Q: What does evGW@r2SCAN give for PbHgS2 (space group Pmc21) (on the lattice of CdHgS2)?
A: The calculated minimum vertical band gap is 1.516 eV.

Q: What does HSE give for InAl3BN5 (space group R3m)?
A: The calculated minimum vertical band gap is 2.416 eV and the directional harmonic mean hole mass ⟨1/mh*⟩⁻¹ is 0.736 m_e.

Task: estimate the DD-RSH-CAM result for CaSr3S4 (space group P4/mmm) (under biaxial strain of +1.5% in the (100) plane).
Answer: calculated minimum vertical band gap 4.238 eV

Q: What does HSE give for Ge (space group P43212) (+1.12% shear strain between [110] and [001])?
A: The calculated minimum vertical band gap is 0.959 eV, the strain energy per atom is 0.455 meV atom⁻¹ and the τ is 0.627 GPa.

Task: estimate the HSE result for Y2In3Ga3N8 (space group P3m1).
Answer: calculated minimum vertical band gap 1.582 eV

Q: What does LDA give for SrS2 (strontium disulfide) (space group Immm) (remark: doubtful: the gap is so narrow that the bands may be crossed or inverted)?
A: The calculated minimum vertical band gap is 1.278 eV.

Task: estimate the HSE result for SrPb5Te6 (space group C2/m) (at 1.5 GPa).
Answer: calculated minimum vertical band gap 1.488 eV

Q: What does r²SCAN give for AlBN2 (space group P3m1) (under biaxial strain of +0.5% in the (0001) plane)?
A: The calculated minimum vertical band gap is 5.590 eV.

Q: What does TPSSh give for Cs4BiAsSb4 (space group Fmm2) (keeping the Fr4BiAsSb4 lattice)?
A: The calculated minimum vertical band gap is 0.913 eV.

Task: estimate the SCAN0 result for Sr2ScNbO6 (space group C2/m).
Answer: calculated minimum vertical band gap 5.664 eV

Q: What does B3PW91 give for rocksaline MgMoN2?
A: The calculated minimum vertical band gap is 2.797 eV.

Task: estimate the GW (G0W0 from r2SCAN) result for In3Ga2AlSb6 (space group C222).
Answer: calculated minimum vertical band gap 0.630 eV